DFT results

When the reaction GeCl4 → GeCl3* + Cl* on adsorbate-free Si0.5Ge0.5(100) with p(2×2) dimer buckling (1.22 nm² surface unit cell, gas-phase pressure of 10 Pa) is calculated with transition-state theory on optB88-vdW//r2SCAN+rVV10 (remark: r2SCAN+rVV10 missed its lab check on sticking probabilities; a lower path may exist; one random arrangement of the alloy), the log10 of the net rate per site in s⁻¹ at 150 °C, for this reaction in the absence of competing ones is 3.8, the log10 of the net rate per site in s⁻¹ at 250 °C, for this reaction in the absence of competing ones is 3.3, the log10 of the net rate per site in s⁻¹ at 350 °C, for this reaction in the absence of competing ones is 2.9 and the log10 of the net rate per site in s⁻¹ at 450 °C, for this reaction in the absence of competing ones is 2.6. We ran transition-state theory on rev-vdW-DF2//r2SCAN+rVV10 on the reaction Ru(EtCp)(dmpd) → Ru(dmpd)* + EtCp* (Ru(EtCp)(dmpd) = (2,4-dimethylpentadienyl)(ethylcyclopentadienyl)ruthenium) at a full inhibitor layer of ethanol (bound by EtOH → C2H5O* + ½ H2; 6.7 per nm²), less one molecule per cell, on bare TiN(100) surface (1.78 nm² surface unit cell, gas-phase pressure of 10 Pa) (remark: not checked against measurements; a surface atom is drawn up, over an unknown barrier; from a constrained structure, not a true saddle; its electronic state is in doubt; the final products' energy is unknown; with estimated vibrations) and found that its log10 of the net rate per site in s⁻¹ at 150 °C, for this reaction in the absence of competing ones is -49.0, its log10 of the net rate per site in s⁻¹ at 250 °C, for this reaction in the absence of competing ones is -39.9 and its log10 of the net rate per site in s⁻¹ at 350 °C, for this reaction in the absence of competing ones is -33.6. When the reaction BuPO3H2 → O2P(OH)Bu* + H* (by O-H scission; BuPO3H2 = butylphosphonic acid) on a-HfO2 with a surface OH coverage of 6.7 per nm² (1.19 nm² surface unit cell, gas-phase pressure of 10 Pa) is calculated with transition-state theory on optB88-vdW//r2SCAN+rVV10 (remark: r2SCAN+rVV10 missed its lab check on sticking probabilities; a lower path may exist; one patch of a glass that a learned potential made; the product can fall back, so it assumes a further step that takes 1 s; with estimated vibrations), the log10 of the net rate per site in s⁻¹ at 150 °C, for this reaction in the absence of competing ones is -1.0, the log10 of the net rate per site in s⁻¹ at 250 °C, for this reaction in the absence of competing ones is -1.0, the log10 of the net rate per site in s⁻¹ at 350 °C, for this reaction in the absence of competing ones is -1.1 and the log10 of the net rate per site in s⁻¹ at 450 °C, for this reaction in the absence of competing ones is -2.7. When the reaction [C2H3O2]* + MoOF4 → F* + [C2H3O2]MoOF3 at a full inhibitor layer of acetic acid (bound by AcOH + OH* → C2H3O2* + H2O; 3.4 per nm²) on amorphous SiO2 with 4.1 OH per nm² (1.45 nm² cell, gas at 10 Pa) is calculated with transition-state theory on ωB97M-V//r2SCAN+rVV10 (remark: not checked against measurements; from a constrained structure, not a true saddle; one patch of a glass that a learned potential made; the slab has a lower form; with estimated vibrations), the log10 of the net rate per site in s⁻¹ at 250 °C, for this reaction in the absence of competing ones is 3.0, the log10 of the net rate per site in s⁻¹ at 400 °C, for this reaction in the absence of competing ones is 2.2 and the log10 of the net rate per site in s⁻¹ at 550 °C, for this reaction in the absence of competing ones is 1.7. We ran transition-state theory on r2SCAN+rVV10 on the reaction Ru(CO)3(tmm·H)* + H2 → RuH(CO)3* + tmm·H2 on β-Si3N4(0001) with 6.0 OH and 6.0 NH per nm², carrying the product of O-H* + Ru(tmm)(CO)3 → O-Ru(CO)3(tmm·H)* (1.50 nm² surface unit cell, gas-phase pressure of 10 Pa) (remark: not checked against measurements; the slab has a lower form; with estimated vibrations) and found that its log10 of the net rate per site in s⁻¹ at 150 °C, for this reaction in the absence of competing ones is -10.8, its log10 of the net rate per site in s⁻¹ at 250 °C, for this reaction in the absence of competing ones is -8.2, its log10 of the net rate per site in s⁻¹ at 350 °C, for this reaction in the absence of competing ones is -6.4 and its log10 of the net rate per site in s⁻¹ at 450 °C, for this reaction in the absence of competing ones is -5.1. When the reaction Ru(tmm)(CO)3 → Ru(tmm)(CO)2* + CO (Ru(tmm)(CO)3 = tricarbonyl(trimethylenemethane)ruthenium) at a full inhibitor layer of butanethiol (bound by BuSH + OH* → C4H9S* + H2O; 3.1 per nm²), less one molecule per cell, on a-Ta2O5 with a surface OH coverage of 4.7 per nm² (1.27 nm² surface unit cell, gas-phase pressure of 10 Pa) is calculated with transition-state theory on HSE06-D3(BJ)//r2SCAN+rVV10 (remark: not checked against measurements; an unconfirmed saddle; one patch of a glass that a learned potential made; the slab has a lower form; with estimated vibrations), the log10 of the net rate per site in s⁻¹ at 150 °C, for this reaction in the absence of competing ones is -15.9, the log10 of the net rate per site in s⁻¹ at 250 °C, for this reaction in the absence of competing ones is -13.1 and the log10 of the net rate per site in s⁻¹ at 350 °C, for this reaction in the absence of competing ones is -11.1. We ran transition-state theory on ωB97M-V//r2SCAN+rVV10 on the reaction Mo(CO)6 → Mo(CO)5* + CO at a full inhibitor layer of butanoic acid (bound by nPrCOOH + OH* → C4H7O2* + H2O; 4.5 per nm²), less one molecule per cell, on a-Al2O3 with a surface OH coverage of 7.2 per nm² (1.11 nm² surface unit cell, gas-phase pressure of 10 Pa) (remark: not checked against measurements; an unconfirmed saddle; one patch of a glass that a learned potential made; the reference layer relaxed to a lower form; the slab has a lower form; with estimated vibrations) and found that its log10 of the net rate per site in s⁻¹ at 150 °C, for this reaction in the absence of competing ones is -13.7, its log10 of the net rate per site in s⁻¹ at 250 °C, for this reaction in the absence of competing ones is -11.3 and its log10 of the net rate per site in s⁻¹ at 350 °C, for this reaction in the absence of competing ones is -9.6. When the reaction Si-H* + SiMe3(NMe2) → Si-SiMe3* + HNMe2 (SiMe3(NMe2) = (dimethylamino)trimethylsilane) on H/Si(110) (1 H on each first-layer Si) (1.25 nm² surface unit cell, gas-phase pressure of 10 Pa) is calculated with transition-state theory on optB88-vdW//r2SCAN+rVV10 (remark: r2SCAN+rVV10 missed its lab check on sticking probabilities; a higher saddle may lie on the way; the saddle covers only part of the step), the log10 of the net rate per site in s⁻¹ at 150 °C, for this reaction in the absence of competing ones is -17.9, the log10 of the net rate per site in s⁻¹ at 250 °C, for this reaction in the absence of competing ones is -15.0, the log10 of the net rate per site in s⁻¹ at 350 °C, for this reaction in the absence of competing ones is -13.0 and the log10 of the net rate per site in s⁻¹ at 450 °C, for this reaction in the absence of competing ones is -11.5. We ran transition-state theory on r2SCAN+rVV10 on the reaction [C6H6N]* + Hf(OiPr)4 → OiPr* + [C6H6N]Hf(OiPr)3 (Hf(OiPr)4 = tetraisopropoxohafnium) at a full inhibitor layer of aniline (bound by aniline → C6H6N* + ½ H2; 5.4 per nm²), less one molecule per cell, on clean Cu(111) (1.48 nm² surface unit cell, gas-phase pressure of 10 Pa) (remark: not checked against measurements; a surface atom is drawn up, over an unknown barrier; an inhibitor lifts off the surface, over an unknown barrier; from a constrained structure, not a true saddle; the final products' energy is unknown; with estimated vibrations) and found that its log10 of the net rate per site in s⁻¹ at 150 °C, for this reaction in the absence of competing ones is -30.3, its log10 of the net rate per site in s⁻¹ at 250 °C, for this reaction in the absence of competing ones is -25.3 and its log10 of the net rate per site in s⁻¹ at 350 °C, for this reaction in the absence of competing ones is -21.9. We ran transition-state theory on optB88-vdW//r2SCAN+rVV10 on the reaction Zr(NMe2)4 → C8H23N4Zr* + H* (by C-H scission; Zr(NMe2)4 = tetrakis(dimethylamido)zirconium) at a full inhibitor layer of acetic acid (bound by AcOH → C2H3O2* + ½ H2; 7.4 per nm²), less one molecule per cell, on clean W(110) (1.48 nm² surface unit cell, gas-phase pressure of 10 Pa) (remark: not checked against measurements; a product has no bond to the surface, and might desorb; an unconfirmed saddle; assumes that the H is carried off; with estimated vibrations) and found that its log10 of the net rate per site in s⁻¹ at 150 °C, for this reaction in the absence of competing ones is -21.9, its log10 of the net rate per site in s⁻¹ at 250 °C, for this reaction in the absence of competing ones is -19.1 and its log10 of the net rate per site in s⁻¹ at 350 °C, for this reaction in the absence of competing ones is -17.2. We ran transition-state theory on rev-vdW-DF2//r2SCAN+rVV10 on the reaction C2H5O* + H2O → EtOH + OH* at a full inhibitor layer of ethanol (bound by EtOH → C2H5O* + ½ H2; 5.7 per nm²) on clean Ru(0001) (1.57 nm² surface unit cell, gas-phase pressure of 10 Pa) (remark: r2SCAN+rVV10 missed its lab check on layers' densities and losses; a barrierless path may exist; includes a rearrangement of the surface; the loss may only thin the layer) and found that its log10 of the net rate per site in s⁻¹ at 150 °C, for this reaction in the absence of competing ones is 1.7, its log10 of the net rate per site in s⁻¹ at 250 °C, for this reaction in the absence of competing ones is 2.3, its log10 of the net rate per site in s⁻¹ at 350 °C, for this reaction in the absence of competing ones is 2.3 and its log10 of the net rate per site in s⁻¹ at 450 °C, for this reaction in the absence of competing ones is 2.1. When the reaction Ru(EtCp)2 → Ru(EtCp)* + EtCp* (Ru(EtCp)2 = bis(ethylcyclopentadienyl)ruthenium) at a full inhibitor layer of butanethiol (bound by BuSH → C4H9S* + ½ H2; 5.9 per nm²) on clean Mo(110) (1.54 nm² surface unit cell, gas-phase pressure of 10 Pa) is calculated with transition-state theory on optB88-vdW//r2SCAN+rVV10 (remark: not checked against measurements; from a constrained structure, not a true saddle; the final products' energy is unknown; the inhibitors move aside, over an unknown barrier; with estimated vibrations), the log10 of the net rate per site in s⁻¹ at 150 °C, for this reaction in the absence of competing ones is -94.7, the log10 of the net rate per site in s⁻¹ at 250 °C, for this reaction in the absence of competing ones is -76.9 and the log10 of the net rate per site in s⁻¹ at 350 °C, for this reaction in the absence of competing ones is -64.8. When the reaction O-H* + Ru(tmm)(CO)3 → O-Ru(CO)3(tmm·H)* (Ru(tmm)(CO)3 = tricarbonyl(trimethylenemethane)ruthenium) at a full inhibitor layer of butanethiol (bound by BuSH + OH* → C4H9S* + H2O; 3.0 per nm²), less one molecule per cell, on hydroxylated monoclinic ZrO2(-111), with 4.5 bridging OH per nm² (1.33 nm² cell, gas at 10 Pa) is calculated with transition-state theory on ωB97M-V//r2SCAN+rVV10 (remark: not checked against measurements; an unconfirmed saddle; other bonds change too; the product can fall back, so it assumes a further step that takes 1 s; with estimated vibrations), the log10 of the net rate per site in s⁻¹ at 150 °C, for this reaction in the absence of competing ones is -9.6, the log10 of the net rate per site in s⁻¹ at 250 °C, for this reaction in the absence of competing ones is -10.4 and the log10 of the net rate per site in s⁻¹ at 350 °C, for this reaction in the absence of competing ones is -10.9. We ran transition-state theory on r2SCAN+rVV10 on the reaction [C2H3O2]* + Ru(tmm)(CO)3 → [C2H3O2]Ru(tmm)(CO)2* + CO (Ru(tmm)(CO)3 = tricarbonyl(trimethylenemethane)ruthenium) at a full inhibitor layer of acetic acid (bound by AcOH → C2H3O2* + H*; 3.2 per nm²) on bare C54-TiSi2(001) (1.57 nm² cell, gas at 10 Pa) (remark: not checked against measurements; the slab has a lower form; with estimated vibrations) and found that its log10 of the net rate per site in s⁻¹ at 150 °C, for this reaction in the absence of competing ones is -16.4, its log10 of the net rate per site in s⁻¹ at 250 °C, for this reaction in the absence of competing ones is -13.7 and its log10 of the net rate per site in s⁻¹ at 350 °C, for this reaction in the absence of competing ones is -11.8. We ran transition-state theory on r2SCAN+rVV10 on the reaction O-[C3H9Si]* + MoCl5 → O-MoCl4* + [C3H9Si]Cl at a full inhibitor layer of (dimethylamino)trimethylsilane (bound by SiMe3(NMe2) + H* → SiC3H9* + C2H7N; 2.8 per nm²), less one molecule per cell, on Cu2O(100) with a bridging OH density of 5.6 nm⁻², as a model of the native oxide on Cu (1.43 nm² surface unit cell, gas-phase pressure of 10 Pa) (remark: not checked against measurements; an unconfirmed saddle; other bonds change too; with estimated vibrations) and found that its log10 of the net rate per site in s⁻¹ at 250 °C, for this reaction in the absence of competing ones is -10.3, its log10 of the net rate per site in s⁻¹ at 400 °C, for this reaction in the absence of competing ones is -5.2 and its log10 of the net rate per site in s⁻¹ at 550 °C, for this reaction in the absence of competing ones is -1.9.